First-principles data

## BiBO$_{3}$ (bismuth orthoborate) (space group P2$_{1}$/c, No. 14), neutral oxygen vacancy, under oxygen-rich conditions
r²SCAN results
formation energy E$_{f}$: 4.85 eV

## Li$_{3}$CdAsSe (space group R$\bar{3}$m, No. 166), neutral selenium vacancy, under selenium-rich conditions
r2SCAN+rVV10 results
formation energy E$_{f}$: 5.02 eV

## Mn7Ni5Al4 (space group P-43m), neutral Mn vacancy, Mn-rich
r²SCAN results
formation energy E$_{f}$: 0.29 eV

## MnFe5Si4 (space group C2/m), neutral Fe vacancy, Fe-rich
r²SCAN results
formation energy E$_{f}$: 0.77 eV

## AuGaO$_{2}$ (space group P6$_{3}$/mmc, No. 194), neutral gallium vacancy, under gallium-rich conditions
r²SCAN results
formation energy E$_{f}$: 5.02 eV

## ScGeSe3 (space group R-3), neutral Se vacancy, Se-rich
HSE06+D3 results
formation energy E$_{f}$: 2.43 eV

## LiAlTi$_{2}$O$_{6}$ (space group R3, No. 146), neutral oxygen vacancy, under oxygen-rich conditions
r²SCAN results
formation energy E$_{f}$: 6.20 eV

## CaHf$_{3}$N$_{4}$ (space group Cmmm, No. 65), neutral nitrogen vacancy, under nitrogen-rich conditions
r²SCAN results
formation energy E$_{f}$: 4.12 eV

## Pb$_{3}$Ru$_{3}$O$_{10}$ (space group P23, No. 195), neutral oxygen vacancy, under oxygen-rich conditions
r²SCAN results
formation energy E$_{f}$: 1.64 eV

## NaSbTe$_{2}$ (space group R$\bar{3}$m, No. 166), neutral antimony vacancy, under antimony-rich conditions
r2SCAN+rVV10 results
formation energy E$_{f}$: 2.27 eV

## NiPt$_{2}$Be$_{3}$ (space group P$\bar{3}$m1, No. 164), neutral nickel vacancy, under nickel-rich conditions
r²SCAN results
formation energy E$_{f}$: 1.01 eV

## Mg$_{2}$CdAs$_{2}$ (space group P6$_{3}$mc, No. 186), neutral magnesium vacancy, under magnesium-rich conditions
r²SCAN results
formation energy E$_{f}$: 1.44 eV

## Mg2HfTiO6 (space group Ibca), neutral O vacancy, O-rich
r2SCAN+U results
formation energy E$_{f}$: 5.98 eV

## AgGaSiS$_{4}$ (space group I$\bar{4}$, No. 82), neutral gallium vacancy, under gallium-rich conditions
r²SCAN results
formation energy E$_{f}$: 4.73 eV

## SrSn (space group Cmcm, No. 63), neutral strontium vacancy, under strontium-rich conditions
r²SCAN results
formation energy E$_{f}$: 2.10 eV

## ZnBe$_{3}$Te$_{4}$ (space group R3m, No. 160), neutral zinc vacancy, under zinc-rich conditions
r2SCAN+rVV10 results
formation energy E$_{f}$: 1.85 eV

## Li7BiTe2 (space group Immm), neutral Te vacancy, Te-rich
r2SCAN+rVV10 results
formation energy E$_{f}$: 4.29 eV

## CuScO$_{3}$ (space group Pnma, No. 62), neutral oxygen vacancy, under oxygen-rich conditions
r²SCAN results
formation energy E$_{f}$: 1.50 eV

## Tl$_{2}$Mg$_{12}$Cd$_{4}$InAlSe$_{18}$ (space group P1, No. 1), neutral cadmium vacancy, under cadmium-rich conditions
r²SCAN results
formation energy E$_{f}$: 1.16 eV

## Cu16Ta9Nb6WO48 (space group C2), neutral O vacancy, O-rich
r²SCAN results
formation energy E$_{f}$: 4.79 eV

## NbSbO$_{5}$ (space group Cc, No. 9), neutral oxygen vacancy, under oxygen-rich conditions
r²SCAN results
formation energy E$_{f}$: 2.86 eV

## W6MoSe6S8 (space group R3), neutral Mo vacancy, Mo-rich
r2SCAN+rVV10 results
formation energy E$_{f}$: 6.11 eV

## K$_{2}$ZnSe$_{2}$ (space group Ibam, No. 72), neutral zinc vacancy, under zinc-rich conditions
r2SCAN+rVV10 results
formation energy E$_{f}$: 3.33 eV

## KBa$_{3}$Sr$_{4}$Ir$_{4}$Ta$_{4}$O$_{24}$ (space group P$\bar{4}$3m, No. 215), neutral oxygen vacancy, under oxygen-rich conditions
r²SCAN results
formation energy E$_{f}$: 4.22 eV

## TaMoN (space group P4/nmm, No. 129), neutral nitrogen vacancy, under nitrogen-rich conditions
r²SCAN results
formation energy E$_{f}$: 3.36 eV

## BaSO$_{4}$ (barium sulphate) (space group Pnma, No. 62), neutral oxygen vacancy, under oxygen-rich conditions
r²SCAN results
formation energy E$_{f}$: 3.04 eV

## pyrochlore La$_{2}$Ir$_{2}$O$_{7}$, neutral oxygen vacancy, under oxygen-rich conditions
r²SCAN results
formation energy E$_{f}$: 4.07 eV

## TmHfN$_{2}$ (space group R$\bar{3}$m, No. 166), neutral nitrogen vacancy, under nitrogen-rich conditions
r²SCAN results
formation energy E$_{f}$: 4.60 eV

## Mg$_{4}$W$_{3}$TeO$_{16}$ (space group P2, No. 3), neutral oxygen vacancy, under oxygen-rich conditions
HSE06 results
formation energy E$_{f}$: 2.26 eV

## RbNaTa$_{2}$O$_{6}$ (space group P4/mmm, No. 123), neutral oxygen vacancy, under oxygen-rich conditions
r²SCAN results
formation energy E$_{f}$: 5.75 eV

## Ca14Ti13H2O39 (space group Pm), neutral Ti vacancy, Ti-rich
r2SCAN+U results
formation energy E$_{f}$: 2.06 eV

## half-Heusler ScNiSb (space group F-43m), neutral Ni vacancy, Ni-rich
r²SCAN results
formation energy E$_{f}$: 1.03 eV